{"formula": "YPdZnSi2", "sg": "I-4m2, no. 119", "xc": "r2SCAN", "average atomic basin volume of yttrium from Bader analysis [Å3]": 15.3, "average atomic basin volume of palladium from Bader analysis [Å3]": 19.7, "average atomic basin volume of zinc from Bader analysis [Å3]": 13.5, "average atomic basin volume of silicon from Bader analysis [Å3]": 17.8}
{"formula": "NaCaNpBr6", "sg": "P-31c", "xc": "r2SCAN+U", "average atomic basin volume of sodium from Bader analysis [Å3]": 10.6, "average atomic basin volume of calcium from Bader analysis [Å3]": 13.8, "average atomic basin volume of neptunium from Bader analysis [Å3]": 22.3, "average atomic basin volume of bromine from Bader analysis [Å3]": 42.9}